Compound; System; Functional; Remark; Result
α-cristobalite SiO2(101) surface with 2.4 trimethylsiloxy groups/nm² and 2.4 OH/nm²; etch step (*O)Si(CH3)3 + HF(g) + MeOH(g) → (*O)SiF(CH3)2 + CH3OH(g) + CH4(g) (HF replacing CH3, with MeOH as the proton's relay), 1.63 nm² surface cell; transition-state theory on HSE06-D3(BJ)//r2SCAN+rVV10; r2SCAN+rVV10 missed its lab check on barriers; "log10 of the rate constant of crossing the barrier in s⁻¹ (from the adsorbed state, 25 °C) -26.2; log10 of the rate constant of crossing the barrier in s⁻¹ (from the adsorbed state, 250 °C) -9.8; log10 of the rate constant of crossing the barrier in s⁻¹ (from the adsorbed state, 600 °C) -1.1"
hydroxylated (-111) surface of monoclinic HfO2, bearing 2.3 terminal and 2.3 bridging OH groups per square nanometre; "reaction O-Ta(NMe2)4* + H2O → O-Ta(NMe2)3(OH)* + HNMe2 (co-reactant's ligand exchange; following O-H* + Ta(NMe2)5 → O-Ta(NMe2)4* + HNMe2; the grafted Ta is bonded to one O and one OH of the surface), 1.31 nm² surface cell"; transition-state theory on RPBE//r2SCAN+rVV10; "r2SCAN+rVV10 missed its lab check on barriers; a barrierless path may exist; the barrier may be largely the molecule's release from another site"; log10 of the rate constant of crossing the barrier in s⁻¹ (from the adsorbed state, 400 °C) 1.2
clean Ge(001)-2×1; reaction PH2C(CH3)3(g) → PHC(CH3)3* + H* (dissociative adsorption) at the two atoms of one dimer (bare Ge and bare Ge), 2.56 nm² cell; transition-state theory on HSE06-D3(BJ)//r2SCAN+rVV10; r2SCAN+rVV10 missed its lab check on barriers; "log10 of the rate constant of crossing the barrier in s⁻¹ (from the adsorbed state, 300 °C) 4.8; log10 of the rate constant of crossing the barrier in s⁻¹ (from the adsorbed state, 400 °C) 6.0; log10 of the rate constant of crossing the barrier in s⁻¹ (from the adsorbed state, 500 °C) 6.9"
bare GaP(110); "etch step *PH2 + *PH → *P + PH3(g) (PH3 forming from PH2 and a neighbouring PH; once the site has reacted with 3 HCl), 1.25 nm² cell"; transition-state theory on HSE06-D3(BJ)//r2SCAN+rVV10; "not checked against measurements; the initial surface may have a lower form; the products lie above the transition state"; "log10 of the rate constant of crossing the barrier in s⁻¹ (25 °C) -17.6; log10 of the rate constant of crossing the barrier in s⁻¹ (250 °C) -4.0; log10 of the rate constant of crossing the barrier in s⁻¹ (600 °C) 3.3"
β-Si3N4(0001) with a mixed termination of 6.0 NH2 nm⁻² and 6.0 NH nm⁻²; etch step (*N)2(*NH)SiCl + HF(g) → (*N)2SiClF···*NH2 (HF adding across the Si-N back bond (to *NH)), 1.50 nm² surface cell; transition-state theory on HSE06-D3(BJ)//r2SCAN+rVV10 with a ωB97M-V cluster correction; "r2SCAN+rVV10 missed its lab check on barriers; a higher saddle may lie on the way"; "log10 of the rate constant of crossing the barrier in s⁻¹ (from the adsorbed state, 25 °C) -17.2; log10 of the rate constant of crossing the barrier in s⁻¹ (from the adsorbed state, 250 °C) -4.5; log10 of the rate constant of crossing the barrier in s⁻¹ (from the adsorbed state, 600 °C) 2.3"
hydroxylated α-Al2O3(0001), with 15.3 bridging OH per nm²; "reaction O-AlMeCl* + O3 → O-AlCl(OOOMe)* (oxidant's insertion; following O-H* + AlMe2Cl → O-AlMeCl* + CH4; the grafted Al is bonded to one O and two OH of the surface), 1.37 nm² cell"; transition-state theory on ωB97M-V//r2SCAN+rVV10; "not checked against measurements; a barrierless path may exist; a higher saddle may lie on the way; its electronic state is in doubt; one determinant describes ozone poorly; the saddle covers only a later part of the step"; "log10 of the rate constant of crossing the barrier in s⁻¹ (from the start of the path, 100 °C) 8.3; log10 of the rate constant of crossing the barrier in s⁻¹ (from the start of the path, 200 °C) 8.9; log10 of the rate constant of crossing the barrier in s⁻¹ (from the start of the path, 300 °C) 9.4; log10 of the rate constant of crossing the barrier in s⁻¹ (from the start of the path, 400 °C) 9.7"
Ta(110) whose terrace holds 3.3 F atoms per nm²; etch step *TaO + *F → TaOF(g) (the Ta is an adatom, and takes F from the terrace), 1.23 nm² surface cell; transition-state theory on r2SCAN+rVV10; "not checked against measurements; a higher saddle may lie on the way; the products lie above the transition state"; "log10 of the rate constant of crossing the barrier in s⁻¹ (25 °C) 2.5; log10 of the rate constant of crossing the barrier in s⁻¹ (250 °C) 6.8; log10 of the rate constant of crossing the barrier in s⁻¹ (600 °C) 9.2"
otherwise H-covered Si(001)-2×1, with its top layer of Ge; "reaction GeH2C4H9* → GeH3* + CH2C(CH3)2(g) (β-hydride elimination; the group's β H atom goes to the Ge atom that bore the alkyl) at the two atoms of one dimer (Ge-GeH2C4H9 and Ge-H), 2.36 nm² cell"; transition-state theory on r2SCAN+rVV10; not checked against measurements; "log10 of the rate constant of crossing the barrier in s⁻¹ (400 °C) -10.1; log10 of the rate constant of crossing the barrier in s⁻¹ (600 °C) -4.7; log10 of the rate constant of crossing the barrier in s⁻¹ (800 °C) -1.3; log10 of the rate constant of crossing the barrier in s⁻¹ (1000 °C) 1.1"
TiN(111) with a full monolayer of NH in the next-layer N positions; reaction N-H* + GaMe3 → N-GaMe2* + CH4 (first ligand exchange), 0.93 nm² surface cell; transition-state theory on rev-vdW-DF2//r2SCAN+rVV10; r2SCAN+rVV10 missed its lab check on barriers; "log10 of the rate constant of crossing the barrier in s⁻¹ (from the adsorbed state, 100 °C) 0.5; log10 of the rate constant of crossing the barrier in s⁻¹ (from the adsorbed state, 200 °C) 3.1; log10 of the rate constant of crossing the barrier in s⁻¹ (from the adsorbed state, 300 °C) 4.7; log10 of the rate constant of crossing the barrier in s⁻¹ (from the adsorbed state, 400 °C) 5.9"
hydroxylated wurtzite ZnO(10-10), with 3.0 terminal OH, 3.0 bridging OH and 3.0 H2O per nm²; reaction O-H* + GaMe3 → O-GaMe2* + CH4 (first ligand exchange), 1.34 nm² cell; transition-state theory on HSE06-D3(BJ)//r2SCAN+rVV10; r2SCAN+rVV10 missed its lab check on barriers; "log10 of the rate constant of crossing the barrier in s⁻¹ (from the adsorbed state, 300 °C) 7.1; log10 of the rate constant of crossing the barrier in s⁻¹ (from the adsorbed state, 400 °C) 8.0"
OH-functionalized amorphous InGaZnO4 (6.9 groups/nm²); reaction OH* + MeOH → OMe* + H2O (surface group's replacement), 1.16 nm² supercell; transition-state theory on HSE06-D3(BJ)//r2SCAN+rVV10; "not checked against measurements; one patch of a glass that a learned potential made; the barrier may be largely the molecule's release from another site; the products lie above the transition state"; "log10 of the rate constant of crossing the barrier in s⁻¹ (from the adsorbed state, 300 °C) 5.3; log10 of the rate constant of crossing the barrier in s⁻¹ (from the adsorbed state, 400 °C) 6.1"
Si(110), with one H on each top Si atom; etch step (*Si)(*SiH)2SiI + I(g) → (*SiH)2SiI2 + *Si• (I• breaking the Si-Si back bond), 1.25 nm² cell; transition-state theory on HSE06-D3(BJ)//r2SCAN+rVV10 with a ωB97M-V cluster correction; "r2SCAN+rVV10 missed its lab check on barriers; semilocal DFT tends to lower or remove radicals' barriers"; "log10 of the rate constant of crossing the barrier in s⁻¹ (from the adsorbed state, 25 °C) -2.4; log10 of the rate constant of crossing the barrier in s⁻¹ (from the adsorbed state, 250 °C) 4.2; log10 of the rate constant of crossing the barrier in s⁻¹ (from the adsorbed state, 600 °C) 7.7"
amorphous Ta2O5 with an areal OH density of 4.7 groups/nm²; "reaction O-Ti(OiPr)3* + H2O → O-Ti(OH)(OiPr)2* + iPrOH (co-reactant's ligand exchange; following O-H* + Ti(OiPr)4 → O-Ti(OiPr)3* + iPrOH; the grafted Ti is bonded to two O and one OH of the surface), 1.27 nm² surface cell"; transition-state theory on r2SCAN+rVV10; "this method missed its lab check on barriers; one patch of a glass that a learned potential made; the barrier may be largely the molecule's release from another site; the products lie above the transition state"; "log10 of the rate constant of crossing the barrier in s⁻¹ (from the adsorbed state, 300 °C) 5.5; log10 of the rate constant of crossing the barrier in s⁻¹ (from the adsorbed state, 400 °C) 6.5"
otherwise uncovered (110) surface of GaAs; reaction H* + H* → H2(g) (recombinative desorption) at two bonded surface atoms (In-H and As-H), 1.35 nm² surface cell; transition-state theory on HSE06-D3(BJ)//r2SCAN+rVV10; "r2SCAN+rVV10 missed its lab check on barriers; a higher saddle may lie on the way"; "log10 of the rate constant of crossing the barrier in s⁻¹ (400 °C) 2.3; log10 of the rate constant of crossing the barrier in s⁻¹ (550 °C) 4.3; log10 of the rate constant of crossing the barrier in s⁻¹ (700 °C) 5.7"
clean GaN(0001)-2×2 with Ga adatoms; "reaction B(C2H5)3(g) → B(C2H5)2* + C2H5* (dissociative adsorption; B(C2H5)2 goes to the Ga adatom and C2H5 to the Ga rest atom) at an adatom and the nearest rest atom (bare Ga and bare Ga), 1.05 nm² cell"; transition-state theory on rev-vdW-DF2//r2SCAN+rVV10; r2SCAN+rVV10 missed its lab check on barriers; "log10 of the rate constant of crossing the barrier in s⁻¹ (from the adsorbed state, 700 °C) 9.7; log10 of the rate constant of crossing the barrier in s⁻¹ (from the adsorbed state, 900 °C) 10.3; log10 of the rate constant of crossing the barrier in s⁻¹ (from the adsorbed state, 1100 °C) 10.7"
clean InP(110); reaction Sb (adatom) + P (top layer) → Sb (top layer) + P (adatom) (an adatom's exchange into the top layer), 1.47 nm² cell; transition-state theory on rev-vdW-DF2//r2SCAN+rVV10; not checked against measurements; "log10 of the rate constant of crossing the barrier in s⁻¹ (400 °C) 6.4; log10 of the rate constant of crossing the barrier in s⁻¹ (550 °C) 7.6; log10 of the rate constant of crossing the barrier in s⁻¹ (700 °C) 8.4"
otherwise H-covered Ge(001) with a (2×1) reconstruction; reaction I* + H* → HI(g) (recombinative desorption) at the two atoms of one dimer (Ge-I and Sn-H), 2.56 nm² surface cell; transition-state theory on HSE06-D3(BJ)//r2SCAN+rVV10 with a ωB97M-V cluster correction; "r2SCAN+rVV10 missed its lab check on barriers; the products lie above the transition state"; "log10 of the rate constant of crossing the barrier in s⁻¹ (300 °C) -1.4; log10 of the rate constant of crossing the barrier in s⁻¹ (400 °C) 0.8; log10 of the rate constant of crossing the barrier in s⁻¹ (500 °C) 2.5"
otherwise uncovered (110) surface of InP; reaction H* + H* → H2(g) (recombinative desorption) at two bonded surface atoms (In-H and P-H), 1.47 nm² surface cell; transition-state theory on rev-vdW-DF2//r2SCAN+rVV10; "r2SCAN+rVV10 missed its lab check on barriers; a higher saddle may lie on the way"; "log10 of the rate constant of crossing the barrier in s⁻¹ (400 °C) 1.9; log10 of the rate constant of crossing the barrier in s⁻¹ (550 °C) 4.0; log10 of the rate constant of crossing the barrier in s⁻¹ (700 °C) 5.4"
hydroxylated anatase TiO2(001) with 4.7×10¹⁴ cm⁻² terminal OH groups; reaction O-H* + TiCp(NMe2)3 → O-Ti(NMe2)3* + CpH (first ligand exchange), 1.28 nm² surface cell; transition-state theory on r2SCAN+rVV10; "this method missed its lab check on barriers; a barrierless path may exist; a lower path may exist; charge probably enters the slab's conduction band, so it's sensitive to the k-mesh and method"; "log10 of the rate constant of crossing the barrier in s⁻¹ (from the adsorbed state, 100 °C) 1.5; log10 of the rate constant of crossing the barrier in s⁻¹ (from the adsorbed state, 200 °C) 4.0; log10 of the rate constant of crossing the barrier in s⁻¹ (from the adsorbed state, 300 °C) 5.6; log10 of the rate constant of crossing the barrier in s⁻¹ (from the adsorbed state, 400 °C) 6.8"